DFT results

Task: estimate the DFT (LDA) result for the (110) face of Y5Au4Al (P4/mmm) (slab thickness = 10.1 Å) (remark: doubtful).
Answer: D(E) averaged from about 0.2 eV below to about 0.2 eV above EF 0.753 states/eV per atom

Task: estimate the DFT-r2SCAN result for the (100) face of Sr4Au2N (I4/mmm) (slab thickness = 5.1 Å).
Answer: D(E) averaged from about 0.2 eV below to about 0.2 eV above EF 0.759 states/eV per atom

Task: estimate the DFT-PBEsol result for the (110) face of Sc8AgGa2 (C2/m) (slab thickness = 8.9 Å).
Answer: D(E) averaged from about 0.2 eV below to about 0.2 eV above EF 1.450 states/eV per atom

Task: estimate the DFT-r2SCAN result for the (100) face of SrAgGe3 (I4mm) (slab thickness = 6.8 Å) (remark: doubtful).
Answer: D(E) averaged from about 0.2 eV below to about 0.2 eV above EF 0.385 states/eV per atom

Q: What does DFT-r2SCAN give for the (010) face of Y5ZrN6 (C2/m) (slab thickness = 5.1 Å)?
A: The D(E) averaged from about 0.2 eV below to about 0.2 eV above EF is 0.246 states/eV per atom.

Task: estimate the LDA+SOC result for the (010) face of Hf4Zr2CN5 (C2/m) (slab thickness = 9.6 Å).
Answer: D(E) averaged from about 0.2 eV below to about 0.2 eV above EF 0.391 states/eV per atom

Q: What does DFT-r2SCAN give for the (101) face of Ti3Co5Al2 (P4/mmm) (slab thickness = 11.4 Å) (remark: doubtful)?
A: The D(E) averaged from about 0.2 eV below to about 0.2 eV above EF is 0.395 states/eV per atom, the electron spin polarization in an energy window around EF is 36.37 % and the maximum spin magnetic moment on a single atom is 1.346 μB.

Q: What does HISS give for La3GaO (C2/m)?
A: The D(E) averaged from about 0.2 eV below to about 0.2 eV above EF is 0.608 states/eV per atom.